First-principles data

Ir1 Nb1 Ni1 Zn1 (#119); DFT-PBEsol; mean atomic volume 13.7 Å^3/atom
Ba2 Ir1 N1 Zn1 (#123), +2% uniaxial deformation along [110], cell otherwise fixed; N12; near-Fermi-level density of states (DOS, window half-width ≈ 0.2 eV) 0.489 states/eV per atom; strain energy E_s 1.532 meV/atom; uniaxial normal stress (compression negative) 1.132 GPa
As4 S8 Si1 (#216), pressure: 1 GPa; hybrid DFT (HSE06); calculated band gap 1.61 eV
In1 Ti3 (#139), uniaxially strained by -1% along [001]; DFT (r2SCAN); near-Fermi-level density of states (DOS, window half-width ≈ 0.2 eV) 0.804 states/eV per atom; average Fermi velocity 2.665 10⁵ m/s; strain energy E_s 0.595 meV/atom; uniaxial normal stress (compression negative) -1.214 GPa
Ta3Ir (Pm-3n); DFT (r2SCAN); electron-phonon coupling strength λ 0.215; electron MFP at room temperature 11.89 nm
Al2 Ga1 Lu2 N5 (#166); PBE0; calculated smallest direct gap 3.904 eV; G_Hill 115.2 GPa; E_Hill 294.7 GPa; second-order elastic constant C11 420.3 GPa; second-order elastic constant C12 148.5 GPa; second-order elastic constant C13 93.62 GPa
ordered Mg₀.₇₅Hg₀.₂₅Se (#65); SevenNet-l3i5 (machine-learned potential); mean atomic volume 22.1 Å^3/atom
ordered Ba₀.₅Sr₀.₅ (#59); hybrid DFT (HSE06) (remark: doubtful: it includes the strain energy of another functional's geometry); formation enthalpy 0.04 eV per atom
Fe1 Ir2 Ni1 (#119); PET-OMat-S (machine-learned potential); K_0 186 GPa
iron orthoniobate (FeNbO₄) (#22); rev-vdW-DF2; highest spin magnetic moment among all atomic sites 3.674 Bohr magnetons
Ag2 Rh5 (#139), uniaxially strained by +1% along [001]; DFT (r2SCAN); mean transverse strain ε_trans -0.293 %
In3GaS2Te4 (P1); hybrid DFT (HSE06); calculated band gap 2.02 eV